We ran HSE06 with spin-orbit coupling where it matters, over all directions on Sr₂AsO₄Cl (space group #14) and found that its mean electron mass is 0.47 m_e. When the (10-13) surface of SrLaCu4 (space group P6/mmm) is calculated with DFT-r2SCAN, the surface energy is 0.88 J/m2. When SnAlTi₃B₃ (space group #187) is calculated with DFT-PBEsol, the energy of formation is -0.76 eV/atom. When BeBiSiBO₆ (space group #29) is calculated with DFT-r2SCAN, the electronic permittivity by r2SCAN is 3.92. When Pt3CuAg2 (space group P-31m) is calculated with DFT-r2SCAN, the bulk modulus is 191 GPa. We ran the study of a defect (r²SCAN, against HSE06's band edges, with one trapped carrier's self-interaction removed) on V_O in trirutile Ta₂MgO₆ and found that its mid-gap formation energy of an O vacancy at the oxygen-poor limit is -0.69 eV. We ran r²SCAN+rVV10 on the (20-1) surface of Sr4AcAsSe4 (space group P21/m) and found that its surface energy is 0.62 J/m2. We ran r²SCAN+rVV10 on In₂AuKS₄ (space group #164) (elements: metals) and found that its energy of the cheapest swap of two unlike atoms is 1.04 eV. When GaInAs₂(103) (space group #112) is calculated with r²SCAN+rVV10, the surface energy is 0.89 J/m2. We ran r²SCAN+rVV10 on 1T-NiTe₂ (space group #164) and found that its net moment is 0.00 μB/atom. When Ba₅Hf₃O₁₂ (space group #10) is calculated with r²SCAN+rVV10, the net moment is 0.00 μB/atom. When HfRb₂O₂F₂ (space group #139) is calculated with a fit to the RPA's screening (on r²SCAN's bands), the inverse range of the screening is 1.37 Å⁻¹. We ran DFT-r2SCAN on ReW₂Si₆ (space group #12) and found that its energy of formation is -0.28 eV/atom. When Al₂Y₆O (space group #225) is calculated with DFT-r2SCAN, the net moment is 0.00 μB/atom. When MoCd₈Hg₃Te₈Se₄(100) (space group #8) is calculated with r²SCAN+rVV10, the surface energy is 0.31 J/m2. When In₁₀Ca₉Si₁₂O₄₈ (space group #22) is calculated with DFT-r2SCAN, the shear modulus is 64 GPa and the Young's modulus is 167 GPa. When LaP (Fm-3m) is measured, the density is 5.18 g/cm³ (cubic) and the cohesive energy is 1050 kJ/mol, or 5.441 eV per atom (heats of formation). We ran DFT-r2SCAN on rock-salt LaP (space group #225) and found that its density is 5.04 g/cm³, its energy above competing phases is -235 meV/atom and its cohesive energy is 5.48 eV/atom. When Co₄CsO₈ (space group #194) is calculated with DFT-r2SCAN, the bulk modulus is 59 GPa. We ran DFT-r2SCAN on Ni₂₅ZrY₄ (space group #65) and found that its density is 8.09 g/cm³, its energy above competing phases is 7 meV/atom, its cohesive energy is 4.90 eV/atom and its states at Fermi level is 0.71 per eV per atom. When Zr₃O (space group #74) is calculated with DFT-r2SCAN, the density is 6.68 g/cm³, the energy above competing phases is 6 meV/atom, the cohesive energy is 6.49 eV/atom and the states at Fermi level is 0.31 per eV per atom. We ran rev-vdW-DF2 on Sn₅BiSe₆ (space group #12) and found that its volume is 27.6 Å³/atom. When Be₂Se₃ (space group #8) (non-spin-polarized) is calculated with r²SCAN+rVV10, the density is 4.32 g/cm³ and the cohesive energy is 3.79 eV/atom. We ran r²SCAN+rVV10 on TlCsI₄ (space group #14) and found that its energy of formation is -0.85 eV/atom. We ran DFT-r2SCAN on LiV6O7 (space group C2/m) and found that its energy of formation is -2.33 eV/atom.